monoclinic AlAs2Ga5PSb3 [Cm]
functional: r²SCAN
CBM effective mass: 0.05 mₑ

hexagonal Al3NiTi2 [P63/mmc]
functional: PBEsol
bulk modulus K: 133 GPa